DFT results

r2SCAN meta-GGA predicts that cubic BaSnO3 (Pm-3m) has a theoretical band gap of 1.5 eV. Measurements on it find a band gap of 3.1 eV (perovskite).

HSE06 hybrid DFT gives Ge2Na2O7Pb2 (P-3) a theoretical minimum direct band gap of 4.15 eV.

r2SCAN+rVV10 gives the (021) surface of AgInI4 (P2/c) a specific surface energy of 0.2 J/m^2.

r2SCAN meta-GGA gives C2TiV2(103) (Immm) an E_vac − EF of 4.2 eV.

r2SCAN+rVV10 gives monoclinic Cl6Na3Y an E_f of -2.4 eV per atom.

r2SCAN meta-GGA predicts that chalcopyrite P2SiZn (I-42d) has a ρ of 3.41 g/cm^3, an energy above the convex hull of competing phases of -156 meV atom⁻¹ and a cohesive energy (E_coh) of 3.63 eV per atom. Experimentally, P2SiZn (I-42d) has a density of 3.39 g/cm³ (X-ray).

r2SCAN+rVV10 predicts that o-PSi(001) has a specific surface energy of 0.1 J/m^2.

GW (G0W0@HSE06) gives Cd4Se3S (Pmn21) a theoretical band gap of 2.2 eV.